Simulation summary

- yttrium scandium gallium nitride (YSc4GaN6) (Cmmm), ε_biax = +1.6% in the (010) plane: DFT (r2SCAN) volume 12.0 Å^3/atom
- TaNbCN (R3m): DFT (PBE) density of states within about 0.2 eV of the Fermi energy 0.291 states/eV per atom, Fermi velocity averaged over the Fermi surface 7.712 10⁵ m/s, unscreened plasma energy averaged over polarisation directions 6.835 eV, intraband plasma frequency ωp (E ∥ ab) 7.787 eV, Drude plasma energy ħω_p along the c axis 4.344 eV, direction-averaged ρλ 8.924 10⁻¹⁶ Ω m²
- MgZn4S3Se2 (R3m), -2.4% biaxial strain in the (0001) plane: hybrid DFT (HSE06) computed direct gap Eg,dir 2.851 eV
- intermetallic Na2MgSn (P63/mmc): MACE-MPA-0 (machine-learned potential) lowest q = 0 optical phonon frequency ν_opt (minus sign if imaginary) 46.13 cm⁻¹